First-principles data

[r2SCAN+rVV10] C16H11N5O7 in P-1: mean Bader effective charge QB of C = 0.25 e, mean Bader effective charge QB of H = 0.17 e, mean Bader effective charge QB of O = -0.60 e, mean Bader effective charge QB of N = -0.33 e
[r2SCAN+rVV10] La6P2NS3 in C2/m: mean Bader effective charge QB of La = 1.65 e, mean Bader effective charge QB of P = -1.81 e, mean Bader effective charge QB of N = -1.88 e, mean Bader effective charge QB of S = -1.46 e
[r²SCAN] CaLa2C in P-3m1: mean Bader effective charge QB of La = 1.10 e, mean Bader effective charge QB of C = -2.05 e
[r²SCAN] V10Ga6N in P-31m: mean Bader effective charge QB of V = 0.82 e, mean Bader effective charge QB of Ga = -1.07 e, mean Bader effective charge QB of N = -1.76 e
[r2SCAN+U+rVV10] LiV3I8 in R-3m: mean Bader effective charge QB of Li = 0.90 e, mean Bader effective charge QB of V = 1.29 e, mean Bader effective charge QB of I = -0.60 e
[r²SCAN] Sr2Ir2Zn3Ga in Cm: mean Bader effective charge QB of Sr = 1.36 e, mean Bader effective charge QB of Ir = -1.47 e, mean Bader effective charge QB of Zn = 0.04 e, mean Bader effective charge QB of Ga = 0.11 e
[r2SCAN+rVV10] BaSr2MgSe4 in Cmcm: mean Bader effective charge QB of Ba = 1.49 e, mean Bader effective charge QB of Sr = 1.50 e, mean Bader effective charge QB of Mg = 1.64 e, mean Bader effective charge QB of Se = -1.53 e
[r²SCAN] gadolinium oxycarbonate in Cmcm: mean Bader effective charge QB of Gd = 2.19 e, mean Bader effective charge QB of C = 2.37 e, mean Bader effective charge QB of O = -1.35 e
[r²SCAN] MnAuZn3 in Cmcm: mean Bader effective charge QB of Mn = 0.74 e, mean Bader effective charge QB of Au = -1.08 e, mean Bader effective charge QB of Zn = 0.11 e
[r²SCAN] NaYZrS4 in P2/m: mean Bader effective charge QB of Na = 0.88 e, mean Bader effective charge QB of Y = 2.00 e, mean Bader effective charge QB of Zr = 2.22 e, mean Bader effective charge QB of S = -1.27 e
[r2SCAN+rVV10] BaYCuTeS2 in Cmcm: mean Bader effective charge QB of Ba = 1.46 e, mean Bader effective charge QB of Y = 1.97 e, mean Bader effective charge QB of Cu = 0.26 e, mean Bader effective charge QB of Te = -1.07 e, mean Bader effective charge QB of S = -1.31 e
[r2SCAN+rVV10] AuPaI6 in P-1: mean Bader effective charge QB of Au = 0.00 e, mean Bader effective charge QB of Pa = 2.13 e, mean Bader effective charge QB of I = -0.35 e